Calculated properties

Crystal & Symmetry & System & Functional & Result \\
\hline
Ba2MgAu3Ge4 & P-4m2, no. 115 & Ga_Ge center (site 1 of 3), 1 in 16 & HSE06 & density of states N(E) averaged over approximately EF ± 0.4 eV 0.320 states/eV per atom \\
Ba3CaAu & R-3m & Hf substituting for Ca, 1 in 7 & r2SCAN+SOC & density of states N(E) averaged over approximately EF ± 0.4 eV 1.351 states/eV per atom \\
Nb6MnRh & Pm-3 & Au substituting for Rh, 1 in 4 & PBEsol & density of states N(E) averaged over approximately EF ± 0.4 eV 0.934 states/eV per atom \\
ordered Ge0.5Si6.5C & Cm, no. 8 & Ga_Si center (site 1 of 10), 1 in 26 & PBEsol & density of states N(E) averaged over approximately EF ± 0.4 eV 0.162 states/eV per atom \\
Sr2In & I4/mmm, no. 139 & V_Sr (q = 0) center, 27-atom cell & PBEsol & density of states N(E) averaged over approximately EF ± 0.4 eV 0.776 states/eV per atom \\
Ca3Au4Zn7 & P-1 & neutral Zn vacancy (next to 4 Au, 4 Ca and 3 Zn), 28-atom cell & r2SCAN & density of states N(E) averaged over approximately EF ± 0.4 eV 0.390 states/eV per atom \\
Ta5Ti2C7 & R-3m & Si substituting for C (site 1 of 4), 4.76% Si & HSEsol & density of states N(E) averaged over approximately EF ± 0.4 eV 0.237 states/eV per atom \\
Ru3Co4Ge2Si2 & P3m1 & - & PBEsol & density of states N(E) averaged over approximately EF ± 0.4 eV 1.003 states/eV per atom; degree of spin polarisation around EF -11.52 %; largest on-site spin moment 1.294 μB \\